Computed values

BAs(110) deposited on MgSb2O6(101) by r2SCAN+rVV10 -> work of separation 1.83 J/m², shortest distance across 1.34 Å, interface dipole -0.835 eV
SrGeO3(11-1) deposited on MoO3(100) by r2SCAN+rVV10 -> work of separation 0.288 J/m², shortest distance across 2.59 Å, interface dipole -0.213 eV
ZnSe(110) deposited on InP(110) by r2SCAN+rVV10 -> work of separation 1.36 J/m², shortest distance across 2.33 Å, interface dipole 0.108 eV
FeAs2(010)/hexagonal CdS(10-10) interface by r2SCAN+rVV10 with HSE06 band edges -> valence offset (film less substrate) 0.979 eV, conduction offset (film less substrate) 0.111 eV
Sn(100)/Li2CO3(001) by r2SCAN+rVV10 (remark: this method failed a lab check: a work of adhesion's change between two substrates) -> work of separation 0.300 J/m², work of adhesion (at most twice the metal's surface energy) 0.299 J/m², contact angle 120 degrees
LiO(0001)/BaNiO3(10-10) interface by r2SCAN+rVV10 with HSE06 band edges -> valence offset (film less substrate) 1.07 eV, conduction offset (film less substrate) 2.23 eV
P63/mmc InSe(0001) on I-42d AgAlSe2(101) by r2SCAN+rVV10 -> work of separation 0.218 J/m², shortest distance across 2.79 Å, interface dipole -0.353 eV
P6/mmm FeSn(0001) on Fm-3m Cu(111) by r2SCAN+rVV10 -> work of separation 3.26 J/m², shortest distance across 2.59 Å, contact potential -0.232 eV
Nb3Ni in contact with SiO2 by r2SCAN with HSE06 band edges (remark: a learned potential made the glass; doubtful) -> hole barrier 5.25 eV
BaO2(001) deposited on Ba4As2O(001), coincidence cell 2 by r2SCAN+rVV10 -> work of separation 0.753 J/m², shortest distance across 1.86 Å, interface dipole 0.0911 eV
interface of AlAs0.1875Sb0.8125 with In0.5Al0.5As0.3125Sb0.6875, coherently strained to (001)-oriented In0.3125Ga0.6875Sb by HSE06 + SOC -> electron barrier from the first layer into the second -0.270 eV, hole barrier from the first layer into the second -0.104 eV, calculated first layer's gap 1.23 eV, calculated second layer's gap 0.856 eV
Au(111) deposited on PbTi3O7(001) by r2SCAN+rVV10 (remark: this method failed a lab check: work of separation) -> work of separation 0.675 J/m²
Ir3Si(001) on a Lu2O3(100) substrate by r2SCAN+rVV10 with HSE06 band edges (remark: this method failed a lab check: a barrier's change between two metals on one substrate) -> electron barrier 2.36 eV, hole barrier 3.35 eV
TiN(100) deposited on MnGa(001) by r2SCAN+rVV10 -> work of separation 2.08 J/m², shortest distance across 1.97 Å
F-43m BP(110) on F-43m CdTe(110) by r2SCAN+rVV10 -> work of separation 0.756 J/m², shortest distance across 2.39 Å, interface dipole 0.934 eV
SnO/arsenene vdW heterojunction by r2SCAN+rVV10 -> binding energy 10.8 meV/Å², spacing 3.89 Å, interface dipole -0.102 eV
HfB12(110) on a Si2N2O(110) substrate by r2SCAN+rVV10 with HSE06 band edges (remark: this method failed a lab check: a barrier's change between two metals on one substrate) -> electron barrier 3.56 eV, hole barrier 3.09 eV
MoO3(100)/Mg2Ge(111) interface by r2SCAN+rVV10 with HSE06 band edges -> valence offset (film less substrate) -2.87 eV, conduction offset (film less substrate) -0.0896 eV
P42/nmc ZrO2(100) on Ia-3 Dy2O3(110) by r2SCAN+rVV10 -> work of separation 3.19 J/m², shortest distance across 2.10 Å, interface dipole 0.950 eV
Ba2NF(0001)/NiCl2(0001) interface by r2SCAN+rVV10 with HSE06 band edges -> valence offset (film less substrate) 2.45 eV, conduction offset (film less substrate) 0.0563 eV
PbS(100)/InSe(0001) (P63/mmc) interface, coincidence cell 2 by r2SCAN+rVV10 with HSE06 band edges -> valence offset (film less substrate) 1.31 eV, conduction offset (film less substrate) 0.631 eV
Pmn21 Cu2MgSiS4(010) on R-3m Ge4As2Te7(0001) by r2SCAN+rVV10 -> work of separation 0.273 J/m², shortest distance across 3.51 Å, interface dipole 0.0116 eV
NbTe4(100) deposited on AuZn(100), coincidence cell 2 by r2SCAN+rVV10 -> work of separation 0.975 J/m², shortest distance across 2.59 Å, contact potential 0.442 eV
TiSi2(010) (Cmcm) deposited on BAsO4(100), coincidence cell 2 by r2SCAN+rVV10 (remark: this method failed a lab check: work of separation) -> work of separation 2.94 J/m²
ZrS2(0001)/SrMg2Bi2(0001) interface by r2SCAN+rVV10 with HSE06 band edges -> valence offset (film less substrate) -1.80 eV, conduction offset (film less substrate) -0.698 eV
Pt(111) on CaTiO3(001) (orthorhombic perovskite structure) by r2SCAN+rVV10 (remark: this method failed a lab check: a work of adhesion's change between two substrates) -> work of separation 1.21 J/m², work of adhesion (at most twice the metal's surface energy) 1.21 J/m², contact angle 115 degrees
interface of Sr0.5Ca0.5ZrO3 with PbTiO3, coherently strained to (001)-oriented KTaO3 by a dielectric-dependent hybrid + SOC -> hole barrier from the first layer into the second -1.62 eV, calculated first layer's gap 5.98 eV, calculated second layer's gap 2.37 eV
zinc oxide by HSE -> complexity factor of the holes in HSE06 1.2, hole mass in HSE06, in the lightest direction 1.83 mₑ, hole mass in HSE06, in the heaviest direction 2.62 mₑ, least vertical distance from the holes' band to the next, near its edge, in HSE06 0.02 eV, assured complexity factor of the holes in HSE06 1.2, assured density-of-states mass of the holes in HSE06 2.36 mₑ
SrF2(111) deposited on KErS2(0001) by r2SCAN+rVV10 -> work of separation 0.259 J/m², shortest distance across 2.78 Å, interface dipole 0.961 eV
Ag2BaS2(0001) deposited on Na3P(0001) by r2SCAN+rVV10 -> work of separation 1.22 J/m², shortest distance across 2.48 Å, interface dipole 2.06 eV
Cu2CdIn2Se5 (space group C2221), (401) surface by r²SCAN -> surface energy 0.43 J/m2
monoclinic ordered Hf0.75Zr0.25O2 (space group P2) by r²SCAN -> net magnetic moment 0.00 μB/atom